First-principles data

Compound & System & Theory & Remark & Result \\
\hline
the aqueous equilibrium [Si(C2O4)(OH)3]⁻ + H2O ⇌ [Si(C2O4)(OH)4]²⁻ + H⁺ & ligand, in any protonation state: oxalate & PBE0-D3(BJ)/SMD//B3LYP-D4 with no outer waters and a literature proton hydration energy & the same calculation in ωB97M-V/SMD missed its lab check; the method's mean absolute error on like measurements is 4.1 log units & pKa at 25 °C 16.0 \\
bare α-quartz SiO2(0001), closed by siloxane bridges & recoil ejection of Si from the surface, Si atom 0.63 Å below the topmost atom, with 4 Si-O bonds to the surface, recoil along the outward surface normal, 1.44 nm² cell, 0 K & r2SCAN molecular dynamics & not checked against measurements; from the kinematics of one elastic head-on hit from behind, so not a sputtering threshold & minimum He ion energy to give the threshold recoil 58.7 eV; minimum Ne ion energy to give the threshold recoil 26.3 eV; minimum Ar ion energy to give the threshold recoil 26.4 eV; minimum Kr ion energy to give the threshold recoil 34.1 eV; minimum Xe ion energy to give the threshold recoil 44.1 eV; minimum electron energy to give the threshold recoil 261 keV \\
freestanding HfO2 membrane with (001) faces and 6 cation layers, derived from the polar oIII polymorph (Pca2_1) & polar axis c, 1×2 cell, with 2 × (OH⁻ added on the positive face and H⁺ added on the negative face), doped with 1 Al for Hf and 1 F for O per 52 Å² cell, dopants in the outermost cation layer at the polarization's positive face & one-shot HSE06 on r2SCAN+rVV10 orbitals and geometries & not checked against measurements; sensitive to the arrangement of H; the k-mesh can miss a band edge & ionisation energy (polarization's positive face) 7.61 eV; ionisation energy (polarization's negative face) 6.64 eV; electron affinity (polarization's positive face) 2.29 eV; electron affinity (polarization's negative face) 1.32 eV; calculated band gap (counting any surface states) 5.3 eV \\
Ta(CH3)2Cl* on Al-terminated Al3Ta(110) & - & r2SCAN+rVV10//rev-vdW-DF2 & the same calculation in rev-vdW-DF2 missed its lab check & formation energy (against Ta(s), CH4(g), HCl(g) and H2(g)) -0.09 eV \\